Calculated properties

| compound | system | theory | remark | net Bader charge of the reacting Ru atom at the TS [e] | net Bader charge of the reacting C atom at the TS [e] | net Bader charge of the reacting H atom at the TS [e] |
|---|---|---|---|---|---|---|
| clean (0001) surface of ruthenium | reaction Ru(EtCp)2 → C14H17Ru* + H* (by C-H scission; Ru(EtCp)2 = bis(ethylcyclopentadienyl)ruthenium) at a full inhibitor layer of isopropanol (bound by iPrOH → C3H7O* + ½ H2; 3.8 per nm²), less one molecule per cell,, 1.57 nm² supercell | r2SCAN+rVV10 | the inhibitors move aside, over an unknown barrier | 0.08 | -0.24 | 0.01 |